First-principles data

## Zr5Sb3N (space group P6_3/mcm)
r2SCAN results
bulk modulus B_0: 129 GPa

## AuScO2 (space group R-3m)
r2SCAN results
density ρ: 8.25 g/cc
decomposition energy ΔE_d (compound minus competing phases): 15 meV per atom
cohesive energy per atom: 5.69 eV/atom

## Ag2GaO3 (space group C2/m)
r2SCAN results
calculated E_g: 0.22 eV

## Hf2SbN2 (space group C2/m)
r2SCAN results
bulk modulus B_0: 112 GPa

## Y3O3TeI (space group P4/nmm)
G0W0 with spin-orbit coupling results
calculated E_g: 2.33 eV

## Cs2TeSe2 (space group Cmc21)
r2SCAN+rVV10 results
magnetization M: 0.00 μB per atom

## Sn2(OH)Cl2F3 (space group C2/m)
HSE06 results
calculated minimum vertical gap between the valence and conduction bands: 4.45 eV

## BiTi6S13Cl (space group R3)
optB88-vdW results
density ρ: 3.32 g/cc
decomposition energy ΔE_d (compound minus competing phases): 75 meV per atom